| Crystal | Space group | Case | Theory | Remark | Surface formation energy [J m-2] |
|---|---|---|---|---|---|
| Hf2(CN2)N2 | P-3m1 | (10-11) surface | DFT-r2SCAN | - | 1.04 |
| (001) PdH2S4 surface | #12 | - | r²SCAN+rVV10 | - | 0.17 |
| (112) tetragonal SrHfO3 surface | #140 | - | DFT-r2SCAN | - | 1.51 |
| RaAg2GeS4 | I222 | (010) surface | r²SCAN+rVV10 | - | 0.55 |
| Ru2WAl | Fm-3m | (110) surface | DFT-r2SCAN | - | 2.09 |
| (001) PdAg3 surface | #139 | - | DFT-r2SCAN | - | 1.19 |
| Y2ThSiON4 | Fmm2 | (111) surface | DFT-r2SCAN | - | 1.45 |
| (121) Sr2IrVO6 surface | #87 | - | r²SCAN+U | may be polar | 1.28 |
| (10-10) Mn3Ir surface | #194 | - | DFT-r2SCAN | - | 1.73 |
| (221) SnP2N4 surface | #35 | - | r²SCAN+rVV10 | may be polar | 1.68 |
| (001) B2SO6 surface | #14 | - | r²SCAN+rVV10 | - | 0.39 |
| (10-11) Y7Pd3 surface | #186 | - | DFT-r2SCAN | - | 1.06 |
| (10-1) VO2F surface | #14 | - | r²SCAN+U+rVV10 | - | 0.46 |
| (001) ThHfTa2N6 surface | #26 | - | DFT-r2SCAN | - | 1.57 |
| (100) FeNiSb6 surface | #201 | NM calculation | DFT-r2SCAN | - | 0.82 |
| (210) Ca3LaO4 surface | #221 | - | DFT-r2SCAN | - | 0.89 |
| MgMnHfO4 | P4122 | (103) surface | r²SCAN+U | may be polar | 1.58 |
| (10-11) Nd3BeAlS7 surface | #173 | - | DFT-r2SCAN | - | 0.66 |
| (71-1) CaScHf3N5 surface | #12 | - | DFT-r2SCAN | - | 1.44 |
| LiCa2ZnAsTe2 | R3m | (0001) surface | DFT-r2SCAN | - | 0.38 |
| (111) Si(CN2)2 surface | #118 | - | DFT-r2SCAN | - | 0.91 |
| (210) CaHf2ZrN4 surface | #11 | - | DFT-r2SCAN | - | 1.37 |
| Ca6HfO8 | Fm-3m | (100) surface | DFT-r2SCAN | - | 0.84 |
| IrPtB2 | Pmma | (001) surface | DFT-r2SCAN | - | 0.54 |